DFT results

formula; symmetry; system; theory; remark; result
Hf2Sn2Se3S5; Cm, No. 8; +1.5% shear strain between [010] and [100]; PBE+D3(BJ); -; "nearest-neighbor distance averaged over all atoms 2.579 Å; d_min(Se–first shell) 2.657 Å; longest Se bond length in the first coordination shell 2.741 Å"
GeZrO4; P-4m2, No. 115; on the lattice of HfZrO4; GGA-PBE; -; "nearest-neighbor distance averaged over all atoms 2.013 Å; Ge-site bond length averaged over the 4 nearest neighbours 1.996 Å"
ordered MoS1.5Se0.5; -; two-dimensional crystal, +0.5% biaxial strain in its plane; GGA-PBEsol; -; "nearest-neighbor distance averaged over all atoms 2.412 Å; geometric thickness (center to center of the outermost atoms) 3.261 Å; d_min(Se–first shell) 2.517 Å; longest Se bond length in the first coordination shell 2.520 Å"
AgLi3H8N4; I-4, No. 82; +3% biaxial strain in the (001) plane, other dimensions held; GGA-PBEsol; -; "nearest-neighbor distance averaged over all atoms 1.315 Å; d_min(Ag–first shell) 2.421 Å; longest Ag bond length in the first coordination shell 2.738 Å"
T2-MgAl2C2; -; +2.4% biaxial strain in the (0001) plane, other dimensions held; GGA-PBEsol; -; "nearest-neighbor distance averaged over all atoms 2.145 Å; d_min(Mg–first shell) 2.539 Å; longest Mg bond length in the first coordination shell 2.842 Å"
CdHgZnSe3; Imm2, No. 44; -2.25% uniaxial strain along [100], other dimensions held; GGA-PBEsol; -; "nearest-neighbor distance averaged over all atoms 2.527 Å; d_min(Cd–first shell) 2.599 Å; longest Cd bond length in the first coordination shell 2.605 Å"
InGaAlP3; P3m1, No. 156; -2.25% uniaxial strain along [1-100], other dimensions held; GGA-PBE; -; "nearest-neighbor distance averaged over all atoms 2.392 Å; d_min(P–first shell) 2.363 Å; longest P bond length in the first coordination shell 2.563 Å"
Hf2Zr3TaN6; P3m1, No. 156; -4.5% biaxial strain in the (0001) plane, other dimensions held; r²SCAN; -; "nearest-neighbor distance averaged over all atoms 2.186 Å; d_min(N–first shell) 2.164 Å; longest N bond length in the first coordination shell 2.257 Å"
sinoite (Si2N2O); -; +2.4% biaxial strain in the (001) plane, other dimensions held; GGA-PBEsol; -; "nearest-neighbor distance averaged over all atoms 1.686 Å; d_min(Si–first shell) 1.651 Å; longest Si bond length in the first coordination shell 1.758 Å"
PtCrO2; C2/m; +3.6% uniaxial strain along [001], other dimensions held; GGA-PBEsol; -; "nearest-neighbor distance averaged over all atoms 2.000 Å; d_min(Pt–first shell) 2.064 Å; longest Pt bond length in the first coordination shell 2.064 Å"
Cu3Se2; Cmm2; -3.6% biaxial strain in the (001) plane, other dimensions held; r²SCAN; -; "nearest-neighbor distance averaged over all atoms 2.382 Å; d_min(Cu–first shell) 2.361 Å; longest Cu bond length in the first coordination shell 2.546 Å"
NbO2; -; two-dimensional crystal, +1.6% uniaxial strain along a shortest lattice vector; GGA-PBEsol; doubtful: the cells may differ in a second way, such as a distortion that only some of them made, so their differences needn't come from the stated change; "nearest-neighbor distance averaged over all atoms 2.059 Å; d_min(O–first shell) 2.059 Å; longest O bond length in the first coordination shell 2.087 Å; resulting in-plane strain in the transverse direction -0.903 %"
ordered Hf0.4Ti0.6N; R-3m, No. 166; +2% biaxial strain in the (0001) plane, other dimensions held; GGA-PBE; -; "nearest-neighbor distance averaged over all atoms 2.206 Å; d_min(Ti–first shell) 2.176 Å; longest Ti bond length in the first coordination shell 2.214 Å"
Pb2FeNbO6; P4/mmm; on the lattice of Ba2FeNbO6; GGA-PBEsol; -; "nearest-neighbor distance averaged over all atoms 2.135 Å; Pb-site bond length averaged over the 12 nearest neighbours 2.867 Å"
Ta2W3CN4; Amm2, No. 38; +1% uniaxial strain along [001], other dimensions held; GGA-PBEsol; -; "nearest-neighbor distance averaged over all atoms 2.198 Å; d_min(C–first shell) 2.198 Å; longest C bond length in the first coordination shell 2.235 Å"
Na4TiSiF12; R-3m, No. 166; on the lattice of Na4MnSiF12; GGA-PBEsol; -; "nearest-neighbor distance averaged over all atoms 1.972 Å; Ti-site bond length averaged over the 6 nearest neighbours 1.861 Å"